Formula; Symmetry; Theory; Remark; d_min(Cl-Sc) [Å]; Closest Sc–Sc separation [Å]
Sc7Cl10; C2/m; rev-vdW-DF2; "has imaginary modes; open d shells are described poorly without a U"; 2.430; 3.109